Computed values

tetragonal CaMoS₂Cl (I4̄m2), +3% [100] uniaxial strain, lateral dimensions fixed
functional: DFT (LDA)
remark: doubtful
strain energy: 5.897 meV atom⁻¹